* Ca2Zn3Ga5 [Ibam, No. 72]: DFT-r2SCAN average Bader volume per Ca atom 14.4 Å³, average Bader volume per Zn atom 18.6 Å³, average Bader volume per Ga atom 20.8 Å³
* Ca3Cu2Sn4 [C2/m, No. 12]: DFT-r2SCAN average Bader volume per Ca atom 15.1 Å³, average Bader volume per Cu atom 17.8 Å³, average Bader volume per Sn atom 34.8 Å³
* Sc3HfZn8 [P3m1, No. 156]: DFT-r2SCAN average Bader volume per Sc atom 12.3 Å³, average Bader volume per Hf atom 18.1 Å³, average Bader volume per Zn atom 17.7 Å³
* Y4Pd3Ga16 [P4/mmm, No. 123]: DFT-r2SCAN average Bader volume per Y atom 15.5 Å³, average Bader volume per Pd atom 20.0 Å³, average Bader volume per Ga atom 18.6 Å³
* Ho6Zn23 [Fm-3m, No. 225]: DFT-r2SCAN average Bader volume per Ho atom 18.4 Å³, average Bader volume per Zn atom 16.3 Å³
* RbSi [I41/acd, No. 142]: DFT-r2SCAN average Bader volume per Rb atom 30.7 Å³, average Bader volume per Si atom 36.4 Å³
* Zr8N7 [C2/m]: DFT-r2SCAN average Bader volume per Zr atom 13.1 Å³, average Bader volume per N atom 12.6 Å³
* Hf2ZrNiPd3As4 [Pm, No. 6]: DFT-r2SCAN average Bader volume per Hf atom 13.7 Å³, average Bader volume per Zr atom 14.0 Å³, average Bader volume per Ni atom 13.0 Å³, average Bader volume per Pd atom 18.1 Å³, average Bader volume per As atom 21.0 Å³
* Zr6AgIn [Pm-3, No. 200]: DFT-r2SCAN average Bader volume per Zr atom 19.7 Å³, average Bader volume per Ag atom 27.4 Å³, average Bader volume per In atom 28.7 Å³
* MnSn2S4 [Imma, No. 74]: DFT-r2SCAN average Bader volume per Mn atom 10.9 Å³, average Bader volume per Sn atom 19.9 Å³, average Bader volume per S atom 26.6 Å³
* BaSrCuSi3 [Fmmm, No. 69]: DFT-r2SCAN average Bader volume per Ba atom 26.6 Å³, average Bader volume per Sr atom 20.2 Å³, average Bader volume per Cu atom 20.0 Å³, average Bader volume per Si atom 25.7 Å³
* ordered W0.75Mo0.25 [Cmmm, No. 65]: DFT-r2SCAN average Bader volume per W atom 16.1 Å³, average Bader volume per Mo atom 15.1 Å³
* Sr2Ca7 [P-31m, No. 162]: DFT-r2SCAN average Bader volume per Sr atom 35.2 Å³, average Bader volume per Ca atom 49.0 Å³
* Na3LaY2Se6 [C2/m, No. 12]: r2SCAN+rVV10 average Bader volume per Na atom 9.6 Å³, average Bader volume per La atom 21.5 Å³, average Bader volume per Y atom 15.2 Å³, average Bader volume per Se atom 38.8 Å³
* SrAg2PbCl8 [P-1]: r2SCAN+rVV10 average Bader volume per Ag atom 18.8 Å³, average Bader volume per Sr atom 18.6 Å³, average Bader volume per Pb atom 23.4 Å³, average Bader volume per Cl atom 28.9 Å³
* ordered CdTe0.25Se0.25S0.5 [I-42m, No. 121]: r2SCAN+rVV10 average Bader volume per Cd atom 21.9 Å³, average Bader volume per Te atom 42.2 Å³, average Bader volume per Se atom 34.1 Å³, average Bader volume per S atom 30.4 Å³